| crystal | space group | system | theory | remark | surface formation energy [J/m^2] |
|---|---|---|---|---|---|
| WNbB (001) surface | Cmcm | 6.3-Å-thick slab | DFT-PBEsol | - | 3.88 |
| Ga₂InPSb₂ (010) surface | Cm | 6.4-Å-thick slab | PET-OMAD-S (machine-learned potential) | - | 0.53 |
| BiGaPt₂Hf₂ (110) surface | I-42d | 8.9-Å-thick slab | WC | doubtful: it includes the strain energy of another functional's geometry | 1.78 |
| ordered TiIn₀.₅Ga₀.₅ (110) surface | P4/mmm | 6.1-Å-thick slab | r²SCAN+D3(BJ) | - | 1.82 |
| PtNi (001) surface | I4₁/amd | 3.8-Å-thick slab | MEAM (force field) | - | 2.14 |
| Sn₂Cu (001) surface | Pnma | 11.7-Å-thick slab | DFT (LDA) | - | 0.56 |
| Li3BrI2 | Imm2 | (010) surface, 13.1 Å film | optB86b-vdW | doubtful: it includes the strain energy of another functional's geometry | 0.25 |
| SrSb₂ (010) surface | P2₁/m | 10.8-Å-thick slab | DFT-HSE06 | doubtful: it includes the strain energy of another functional's geometry | 0.63 |
| SrCuNiP2 | I-4m2 | (100) surface, 10.0 Å film | DFT (LDA) | doubtful: it includes the strain energy of another functional's geometry | 1.23 |
| AgBa₂ (100) surface | I4/mmm | 12.2-Å-thick slab | DFT-PBEsol | - | 0.57 |
| Co4NiCu2 | R-3m | (11-20) surface, 3.7 Å film | DFT-PBEsol | - | 2.61 |
| ordered Hg₀.₆Zn₀.₄Te (11-20) surface | R3m | 9.0-Å-thick slab | DFT-PBEsol | - | 0.20 |
| SnSc₃O (100) surface | P4/mbm | 6.2-Å-thick slab | SevenNet-l3i5 (machine-learned potential) | doubtful | 1.24 |
| Ca₃Sr₂Ba₂ (001) surface | P-1 | 17.4-Å-thick slab | DFT-PBEsol | - | 0.50 |
| CaSn2Bi2 | Cmcm | (001) surface, 4.6 Å film | DFT-r2SCAN | doubtful: it includes the strain energy of another functional's geometry | 0.32 |
| ScGe2 | Cmcm | (100) surface, 5.8 Å film | BEEF-vdW | doubtful: it includes the strain energy of another functional's geometry | 1.41 |